Ba3SrZn2W2O12 in R3m was studied in r²SCAN, where its shear modulus equals 64 GPa and its Young's modulus equals 168 GPa.
Within r²SCAN, Cr3GaC2 in P63/mmc is found to have a largest atomic moment of 1.85 μB, a magnetisation of 0.41 T, a size of the spin polarisation at Fermi level of 13 % and a lead of parallel spins over the best other order of -36 meV per magnetic atom.
Within r²SCAN, the (11-22) surface of BaPbTeO6 in P312 is found to have a surface energy of 0.79 J/m2.
Within r²SCAN, Mg2ZnO3 in Immm (temperature: 300) is found to have a share of the heat-carrying phonons' scattering that is by four-phonon collisions at 300 K by the Boltzmann equation in r2SCAN of 10.1 % and a free path beyond which half of the heat is carried at 300 K by the Boltzmann equation in r2SCAN of 192.9 nm.
K3In4Bi4 in C2/m was studied in phonons alone in r2SCAN, at 300 K, where its mean free path of electrons at 300 K in r2SCAN equals 3.7 nm.
Mn6AlSi in C2/m (double counting: fixed, bands: r2scan, kelvin: 600) was studied in r2SCAN+DMFT at 600 K with a fixed double counting, paramagnetic, with an assumed rate for phonons, where its resistivity at 600 K by DMFT equals 152 μΩ cm and its paramagnet's Seebeck coefficient at 600 K by DMFT equals 6 μV/K.
Within r²SCAN, CoZnGa in P4/nmm is found to have a largest atomic moment of 0.92 μB, a magnetisation of 0.00 T, a size of the spin polarisation at Fermi level of 0.00 % and a lead of parallel spins over the best other order of -5 meV per magnetic atom.
HgCd2S3 in Cc was studied in full matrix elements in PBEsol, on HSE06's bands, where its electron mobility from full matrix elements equals 640 cm²/(V s).
Within r²SCAN, Cd2ZnSe3 in Imm2 is found to have a Fröhlich coupling α of the electrons of 0.387, a binding of the electrons' large polaron of 10.3 meV, a mass of the electrons' large polaron of 0.109 mₑ, a Fröhlich coupling α of the holes of 0.87, a binding of the holes' large polaron of 23.2 meV and a mean energy of the longitudinal polar phonons of 26 meV.
ZrTaO4 in P21/c was studied in r²SCAN, where its density equals 7.54 g/cm³, its energy above competing phases equals 116 meV/atom, its cohesive energy equals 7.34 eV/atom and its states at Fermi level equals 0.49 per eV per atom.
Within r²SCAN, Cu2MnSe4 in P-3m1 is found to have an energy of formation of -0.42 eV/atom.
Within r²SCAN, Sc4Te3 in Cmmm is found to have a net moment of 0.00 μB/atom.
Within r²SCAN, HgCd2Te3 in Cc (remark: without LO-TO splitting) is found to have a top optical phonon of 150 cm-1.
The (211) surface of Ni6GaSi in Fm-3m was studied in r²SCAN, where its surface energy equals 2.27 J/m2.
Within r2SCAN+rVV10, SrZr4Te8 in C2/m is found to have a volume of 34.2 Å³/atom.
The (100) surface of NaAgGa2O4 in I-4 was studied in r²SCAN, where its surface energy equals 1.27 J/m2.
Mg2CdZnSe4 in I-42m was studied in G0W0 from r2SCAN, before the exciton, where its theoretical band gap by G0W0, before the exciton equals 3.30 eV.
Nd2Pd2O5 in P42/m was studied in r²SCAN, where its lattice thermal conductivity in its best direction at 300 K by the Boltzmann equation in r2SCAN equals 9.63 W/(m K).
Within r²SCAN, VPd6Al in Fm-3m is found to have a net moment of 0.00 μB/atom.
Sn2Te3 in R-3m was studied in HSE, where its net moment equals 0.00 μB/atom.
ZnAlON in Pmc21 was studied in r²SCAN, where its density equals 4.60 g/cm³ and its energy above competing phases equals -14 meV/atom.
Within r²SCAN, Y3Ni4Ga4 in Immm is found to have a density of 6.73 g/cm³, an energy above competing phases of 44 meV/atom, a cohesive energy of 4.45 eV/atom and a states at Fermi level of 0.60 per eV per atom.
orthorhombic SrSnO3 in Pnma was studied in r²SCAN (remark: without LO-TO splitting), where its top optical phonon equals 750 cm-1.
The (110) surface of CaZrSi2O7 in C2 was studied in r2SCAN+rVV10, where its surface energy equals 1.66 J/m2.
HfSnO4 in Cmmm was studied in r²SCAN, where its energy of formation equals -2.81 eV/atom.
The (010) surface of La5Bi4Se in Immm was studied in r²SCAN, where its surface energy equals 0.50 J/m2.
Within HSE, Mg2GaSbN4 in Pc (temperature: 300) is found to have a lattice thermal conductivity along c at 300 K by the Boltzmann equation in HSE06 of 55.59 W/(m K).
The (02-21) surface of Pd3S2 in R32 was studied in r²SCAN (remark: perhaps lowered by a distortion), where its surface energy equals 0.77 J/m2.
Within r2SCAN+rVV10, Mg4Te3S in Pmm2 is found to have a theoretical band gap of 2.32 eV.
Within r2SCAN+rVV10, Cu2GaAlTe4 in I-4 is found to have an energy of formation of -0.36 eV/atom.
MgNi4O8 in R-3m was studied in HSE06, on the structure from r2SCAN+U, where its electronic permittivity equals 6.60.
Within anisotropic Eliashberg theory in PBEsol, Ir3S8 in R-3 is found to have a superconducting temperature by anisotropic Eliashberg theory of 3.9 K.